Calculated properties

Crystal & Symmetry & System & Theory & Remark & Result \\
\hline
Fe3Si & Fm-3m & - & PBEsol+DMFT & - & largest paramagnetic-state d-shell local moment at long times 2.354 μB; max. instantaneous d moment 2.616 μB \\
hcp metallic silver & - & zirconium on a lattice site (ZrAg), 1 in 36 & HSE06 & doubtful: it includes the strain energy of another functional's geometry & substitutional energy 0.6 eV \\
KSb₄F₁₃ & I4̄, No. 82 & neutral fluorine monovacancy (VF) (site 4 of 4), 36-atom cell, from the pure elements & r²SCAN & - & E_f 4.7 eV \\
MgRh₆Si₄ & P6̄m2, No. 187 & neutral silicon monovacancy (VSi) (9-fold site), 33-atom cell & r²SCAN & - & mean outward NN displacement Δr around the defect -0.040 Å; largest atomic shift in the host crystal 0.108 Å \\
Y₈C₃N & R3̄m, No. 166 & - & MACE-MPA-0 (machine-learned potential) & - & bulk modulus B_0 59 GPa \\
Zr₄CN₃ & P1̄, No. 2 & chlorine atom occupying a carbon lattice site (ClC), 1 in 4 & GAM & doubtful: it includes the strain energy of another functional's geometry & substitutional energy 1.4 eV \\
Mo2SSe3 & P3m1 & neutral Se vacancy (site 3 of 3), 24-atom cell, from the pure elements & rev-vdW-DF2 & - & E_f 3.0 eV \\
Mg₃Pt₁₂Ag & P4/mmm, No. 123 & indium atom occupying a magnesium lattice site (InMg) (site 1 of 2), 1 in 6 & HSE12s & - & D(E) averaged from about 0.4 eV below to about 0.4 eV above E_F 0.612 states/eV per atom \\
Mg₁₂RhIn₃ & P4/mmm, No. 123 & neutral interstitial hydrogen (Hᵢ), 32-atom cell, from the pure elements & r2SCAN+D3(BJ) & doubtful: it includes the strain energy of another functional's geometry & E_f 0.0 eV \\
TlCoB2O6 & R-3 & neutral Co-on-B antisite, 30-atom cell & HSE06 & - & calculated largest energy gap near the Fermi level 3.004 eV; calculated energy gap between occupied and unoccupied states 3.004 eV \\
NiAuSnSb & - & film, in (112̄0) orientation,, about 10 Å thick (on the ordered crystal's own axes), with Pb for the outermost Sn & r²SCAN & - & E_vac − E_F 4.4 eV \\
CaMgF₄ & C2/c, No. 15 & - & r²SCAN & - & lattice parameter a 6.908 Å; unit-cell parameter b 10.84 Å; lattice parameter c 5.081 Å \\